First-principles data

## S on Si sites of the (011) twin boundary in the C54 polymorph of TiSi$_2$, areal solute density 0.88 atoms/nm², lattice parameters ordered a < b < c
DFT-PBEsol results
remark: not checked against measurements; the solute's site lies off the boundary plane
segregation energy at the most favorable site relative to the corresponding bulk TiSi$_2$ site, negative if segregating: 0.07 eV